Task: estimate the SevenNet-l3i5 (machine-learned potential) result for monoclinic ordered AuGaTe0.25Se1.75 (Pm).
Answer: bulk modulus 19 GPa

Q: What does r2SCAN give for orthorhombic Cu3BrI2 (Imm2)?
A: The bulk modulus is 45 GPa.

Task: estimate the LDA result for tetragonal Pt5MnSb (P4/mmm).
Answer: bulk modulus 221 GPa

Task: estimate the SevenNet-0 (machine-learned potential) result for tetragonal ZnFe2Mn (P4/mmm).
Answer: bulk modulus 149 GPa

Q: What does PET-OMAD-S (machine-learned potential) give for trigonal Ga2Nb4BC (P312)?
A: The bulk modulus is 161 GPa.

Task: estimate the MACE-MPA-0 (machine-learned potential) result for tetragonal Ru4RhHf5 (P4/mmm).
Answer: bulk modulus 185 GPa

Task: estimate the HSE06 result for rhombohedral SnFeBiSrO6 (R3) (at the lattice parameters of SrBiFeTiO6).
Answer: bulk modulus 174 GPa

Q: What does PBEsol give for antiperovskite CuCo3N?
A: The bulk modulus is 233 GPa.